With HSE06 on r²SCAN geometries, we obtain for an O atom (neighbours In at 2.10 Å (which has 4 O), In at 2.12 Å (5 O), In at 2.16 Å (5 O); 2.36 Å from the defect) at interstitial H (charge 0; as H on metal; nearest metals In at 2.3 Å, Ga at 3.1 Å, In at 3.1 Å, Zn at 3.2 Å and In at 3.2 Å) in reduced-density amorphous InGaZnO4 (ρ = 5.24 g cm⁻³) (remark: a learned potential made the glass; this form is never the stable one in HSE06) a s-projected atomic spin population (PAW sphere) of 0.003 electrons and a p contribution to the atom's net spin in its projector augmented-wave (PAW) sphere of 0.050 electrons.